HfO2, polar orthorhombic phase (Pca21), (101) film at -2% biaxial strain by r2SCAN+rVV10 -> mass density 10.803 g/cc, effective frequency of the polar phonons 325 1/cm
wurtzite GaN with Mg on 8.33% of the cation sites and Nb on 4.17% of the cation sites, stress-free, one quasi-random Ga42Mg4Nb2N48 cell by r2SCAN+rVV10 -> mass density 5.824 g/cc, effective polar phonon frequency (⊥ c) 544 1/cm, effective polar optical phonon frequency parallel to the c axis 516 1/cm
Ca-doped polar orthorhombic Hf0.5Zr0.5O2 (Pca2₁) with Ca on 3.12% of cation sites and charge-compensating vacancies on 1.56% of O sites, (001) film at -1% biaxial strain, one quasi-random Zr16Hf15CaO63 cell by r2SCAN+rVV10 -> mass density 8.097 g/cc, effective frequency of the polar phonons 313 1/cm
Hf0.5Zr0.5O2 in the monoclinic P21/c structure, Si content 3.12% of cation sites, uncompensated oxygen-vacancy content 3.12% of oxygen sites, stress-free, one quasi-random Zr16Hf15SiO62 cell by r2SCAN+rVV10 -> mass density 7.748 g/cc, effective frequency of the polar phonons 347 1/cm
monoclinic (P21/c) ZrO2 with Nd on 6.25% of the cation sites and compensating vacancies on 1.56% of the O sites, clamped to the polar phase's (111) plane at 0% biaxial strain, in its own lowest orientation, one quasi-random Zr30Nd2O63 cell by r2SCAN+rVV10 -> mass density 6.230 g/cc, effective frequency of the polar phonons 326 1/cm
Ce-doped monoclinic HfO2 (P21/c) with 6.25% of cation sites substituted, clamped to the polar phase's (001) plane at 0% biaxial strain, in its own lowest orientation, one quasi-random Hf30Ce2O64 cell by r2SCAN+rVV10 -> mass density 10.012 g/cc, effective frequency of the polar phonons 339 1/cm
(Mg, W)-codoped t-ZrO2 (P42/nmc) with dopants on 3.12% and 3.12% of cation sites, respectively, stress-free, one quasi-random Zr30MgWO64 cell by r2SCAN+rVV10 -> mass density 6.114 g/cc, effective frequency of the polar phonons 206 1/cm
TaN [Fm-3m], randomly placed N vacancies, 12.0 per 100 lattice sites, or 24% of the N sites by DFT-PBEsol (remark: the perfect host distorts too) -> ρ 15.6 g/cc, volume dilatation referred to a perfect lattice of as many sites (uncertain by no less than 0.5 percentage points) -3.1 %
tetragonal (P42/nmc) ZrO2 with Ge on 3.12% of the cation sites and Ti on 3.12% of the cation sites, stress-free, one quasi-random Zr30GeTiO64 cell by r2SCAN+rVV10 -> mass density 6.018 g/cc
WSi2 [I4/mmm], randomly placed W vacancies, 5.8 per 100 lattice sites, or 17% of the W sites by DFT-PBEsol -> ρ 8.75 g/cc, volume dilatation referred to a perfect lattice of as many sites (uncertain by no less than 0.5 percentage points) -1.5 %
Y-doped, O-deficient tetragonal Hf0.5Zr0.5O2 (P42/nmc) with Y on 6.25% of cation sites and compensating vacancies on 1.56% of O sites, clamped to the polar phase's (001) plane at 0% biaxial strain, in its own lowest orientation, one quasi-random Hf15Zr15Y2O63 cell by r2SCAN+rVV10 (remark: the tetragonal cell is distorted, and is tetragonal only on average) -> mass density 8.015 g/cc, effective frequency of the polar phonons 216 1/cm
Ni5Al3 [Cmmm], randomly placed Al vacancies, 6.2 per 100 lattice sites, or 17% of the Al sites by DFT-PBEsol -> ρ 6.91 g/cc, volume dilatation referred to a perfect lattice of as many sites (uncertain by no less than 0.5 percentage points) -3.8 %